Task: estimate the DD-PBE0 on HSE06 geometries result for As on Si's site next to P on Si's site in alpha-quartz SiO2 (P3221) (charge +1, spin 1/2, about C1 symmetry) (remark: this charge is never the stable one).
Answer: N↑ − N↓ summed over all As atoms 0.40 electrons, N↑ − N↓ summed over all O atoms 0.59 electrons, N↑ − N↓ summed over all P atoms 0.01 electrons and N↑ − N↓ summed over all Si atoms 0.01 electrons

Task: estimate the LAK on r2SCAN geometries result for an O atom (bonded to 3 In and 1 Ga; 3.61 Å from the defect) at interstitial H (charge -1; as H on metal; nearest metals Zn at 1.6 Å, Zn at 1.8 Å, In at 2.7 Å, In at 2.7 Å and Zn at 3.2 Å) in amorphous InGaZnO4 (remark: such values missed their lab check; a learned potential made the glass; usually not the lowest form at this charge; includes a lasting rearrangement of the glass).
Answer: ¹⁷O quadrupole coupling constant (C_Q) -1.26 MHz

Q: What does RPBE on rescaled r2SCAN geometries give for a freestanding [111]-oriented nanowire, 0.81 nm in diameter, of AlIr (Pm-3m) (20 atoms per unit cell, composition Al10Ir10) (remark: this method missed its lab check on elements' work functions)?
A: The work function is 4.62 eV.

Q: What does RPBE give for the Σ9 (552)/(-1-12)[1-10] asymmetric tilt grain boundary in fcc Cu (remark: the same calculation in r2SCAN missed its lab check; may depend on the cell's size)?
A: The grain boundary energy is 0.676 J m-2.